DFT results

| compound | case | functional | remark | log10 of the reaction efficiency k/k_coll at 100 °C in the high-pressure limit | log10 of the reaction efficiency k/k_coll at 200 °C in the high-pressure limit | log10 of the reaction efficiency k/k_coll at 300 °C in the high-pressure limit | log10 of the reaction efficiency k/k_coll at 400 °C in the high-pressure limit |
|---|---|---|---|---|---|---|---|
| the gas-phase protolysis SiI2(CH3)(N(CH3)2) + HI → SiI3N(CH3)2 + CH4 | - | transition-state theory with Eckart tunneling on ωB97M-V//ωB97X-D3(BJ) | this method missed its lab check on rates | -31.4 | -25.8 | -22.1 | -19.5 |
| gas-phase protolysis Pt(MeCp)(CH3)(NH2)2 + NH3 → Pt(MeCp)(NH2)3 + CH4 | - | transition-state theory with Eckart tunneling on ωB97M-V//ωB97X-D3(BJ) | this method missed its lab check on rates | -32.3 | -26.8 | -23.0 | -20.3 |
| SiBr4 + CH3C(O)OH → SiBr3OC(CH3)(O) + HBr (gas-phase protonolysis) | - | transition-state theory with Eckart tunneling on ωB97M-V//ωB97X-D3(BJ) | this method missed its lab check on rates; part of the path wasn't followed, so the barrier may be higher | -13.5 | -11.9 | -10.8 | -10.0 |
| gas-phase oxidative addition NbCp(CO)3 + CH3CH2I → Nb(C2H5)CpI(CO)3 | - | transition-state theory with Eckart tunneling on ωB97M-V//ωB97X-D3(BJ) | this method missed its lab check on rates; may be far slower at low pressure; backside and radical paths weren't searched | -10.6 | -9.6 | -9.0 | -8.6 |
| Rh(Me-amd)(CO)2 + SiH2Cl2 → RhH(Me-amd)(SiHCl2)(CO)2 (oxidative addition, gas phase) | Me-amd: N,N'-dimethylacetamidinate | transition-state theory with Eckart tunneling on ωB97M-V//ωB97X-D3(BJ) | this method missed its lab check on rates; may be far slower at low pressure | -10.6 | -9.6 | -9.0 | -8.6 |
| gas-phase ligand exchange between W(CH3)6 and BH3 to form WH(CH3)5 and BH2CH3 | - | transition-state theory with Eckart tunneling on ωB97M-V//ωB97X-D3(BJ) (ωB97X-V for some structures) | not checked against measurements; overstated, as the saddle lies below the reactants | -3.7 | -3.8 | -3.8 | -3.8 |
| gas-phase protolysis Pt(CH3)2(cod) + H2O2 → Pt(CH3)(OOH)(cod) + CH4 | cod: 1,5-cyclooctadiene | transition-state theory with Eckart tunneling on ωB97M-V//ωB97X-D3(BJ) | this method missed its lab check on rates | -20.3 | -17.3 | -15.2 | -13.7 |
| the gas-phase protolysis Ta(CH3O)Cl4 + CH3OH → Ta(CH3O)2Cl3 + HCl | - | transition-state theory with Eckart tunneling on ωB97M-V//ωB97X-D3(BJ) | this method missed its lab check on rates; overstated, as the saddle lies below the reactants | -3.8 | -4.2 | -4.4 | -4.5 |